Simulation summary

With r2SCAN+rVV10, we obtain for NaMgBi (space group P4/nmm) a hole mass in the heaviest direction of 1.39 mₑ, a holes' distance to the next band at their edge of 0.54 eV, an electrons' least distance to the next band, among the states near their edge of 0.38 eV, a holes' least distance to the next band, among the states near their edge of 0.00 eV, a mean mass of the heavier carrier of 0.37 mₑ and a contrast between the electrons' and the holes' directions of 3.8.